ωB97M(2) with measured sublimation enthalpies predicts that the reaction Co(tmeda)Cl2(g) + CH3CH2OH(g) → Co(s) + tmeda(g) + CH3CHO(g) + 2 HCl(g) (tmeda: tetramethylethylenediamine) (remark: the same calculation in ωB97M-V missed its lab check) has a heat of reaction at 298 K (ΔH) of 2.29 eV.
ωB97M(2) with measured sublimation enthalpies and rev-vdW-DF2's formation energy of the solid predicts that the formation of solid Ti5Si3 via 5 Ti(CH3CH(CH3)O)4(g) + 6 Si2Cl6(g) → Ti5Si3(s) + 9 SiCl4(g) + 20 CH3C(CH3)O(g) + 10 H2(g) (remark: the same calculation in ωB97M-V missed its lab check) has a heat of reaction at 298 K (ΔH) of 24.63 eV.
ωB97M(2) with measured sublimation enthalpies predicts that WO2Cl2(gas) + H2(gas) → W(solid) + O2(gas) + 2 HCl(gas) (remark: the same calculation in ωB97M-V missed its lab check) has a heat of reaction at 298 K (ΔH) of 5.70 eV.
CCSD(T) with measured sublimation enthalpies gives the reaction Ru(acac)2(CO)2(g) + 1/2 Si2H6(g) → Ru(s) + SiH3OC(CH3)(CHC(CH3)(O))(g) + 7/2 CHCOH(g) + 1/4 O2(g) (acac: acetylacetonate) a heat of reaction at 298 K (ΔH) of 10.46 eV.